Simulation summary

gas-phase dissociation SiF2(OEt) → SiF(OEt) + F
functional: CCSD(T)//ωB97X-D3(BJ)
remark: not checked against measurements
0 K bond dissociation energy: 4.49 eV

splitting of a free FeH2(CO) molecule into neutral FeH(CO) and H fragments
functional: ωB97M-V//ωB97X-D3(BJ)
remark: not checked against measurements; a ground state's spin is unsure
0 K bond dissociation energy: 1.96 eV

splitting of a free MoH(CO)4 molecule into neutral Mo(CO)4 and H fragments
functional: CCSD(T)//ωB97X-D3(BJ)
remark: not checked against measurements
0 K bond dissociation energy: 1.68 eV

gas-phase dissociation ZnCl(NMe2) → ZnCl + NMe2
functional: ωB97M-V//ωB97X-D3(BJ)
remark: not checked against measurements
0 K bond dissociation energy: 2.82 eV

gas-phase dissociation InCl2(SMe) → InCl(SMe) + Cl
functional: PBE0-D3(BJ)//ωB97X-D3(BJ)
remark: not checked against measurements
0 K bond dissociation energy: 3.71 eV

the gas-phase dissociation GaMe2(NH2) → GaMe2 + NH2
functional: CCSD(T)//ωB97X-D3(BJ)
remark: not checked against measurements
0 K bond dissociation energy: 4.06 eV

Ni(CO)2(NH3) → Ni(CO)(NH3) + CO (gas phase)
functional: ωB97M-V//ωB97X-D3(BJ)
remark: not checked against measurements
0 K bond dissociation energy: 0.99 eV

splitting of a free ReO3(NH2) molecule into neutral ReO2(NH2) and O fragments
functional: ωB97M-V//ωB97X-D3(BJ)
remark: not checked against measurements
0 K bond dissociation energy: 5.59 eV

the gas-phase dissociation AlMe2(SiCl3) → AlMe2 + SiCl3
functional: B2GP-PLYP-D3(BJ)//ωB97X-D3(BJ)
remark: not checked against measurements
0 K bond dissociation energy: 3.17 eV

Zn–O2CH bond cleavage in gas-phase Zn(O2CH)
functional: PBE0-D3(BJ)//ωB97X-D3(BJ)
remark: not checked against measurements
0 K bond dissociation energy: 2.09 eV

the gas-phase dissociation CF3CH=CHF → CF3CHCF + H, parent molecule: (E)-1,3,3,3-tetrafluoropropene
functional: ωB97M-V//ωB97X-D3(BJ)
remark: not checked against measurements
0 K bond dissociation energy: 4.87 eV

the gas-phase dissociation BFBr → BBr + F
functional: CCSD(T)//ωB97X-D3(BJ)
remark: not checked against measurements
0 K bond dissociation energy: 5.35 eV